Simulation summary

crystal, space group, system, theory, remark, result
"hydroxylated alpha-Al2O3(1-102), 4.1 terminal OH nm⁻² and 4.1 bridging OH nm⁻²", -, "ordered monolayer of the aminosilane C12H29NSi (O-H* + R-SiMe2(NMe2) → O-SiMe2R* + HNMe2, R = octyl), grafting density 2.05 molecules/nm², 1 per simulation cell", r2SCAN+rVV10 on rev-vdW-DF2 geometries, this kind of calculation missed its lab check; such changes were mostly too negative, "work function shift ΔΦ on coating (vacuum-level step, excluding band bending) 0.22 eV"
beta-Si3N4, P6_3/m, "silicon antisite on the nitrogen site paired with a silicon antisite on the nitrogen site (Si_N–Si_N), lowest formation energy configuration for each q", r²SCAN, not checked against measurements, "lowest principal elastic dipole moment at charge 0 (positive sign: defect expands the lattice) 23.6 eV; P2 (q = 0), elastic dipole tensor eigenvalue with P1 ≤ P2 ≤ P3 (positive for expansion) 63.6 eV; largest principal value of the elastic dipole tensor in charge state 0 (positive for lattice expansion) 63.6 eV"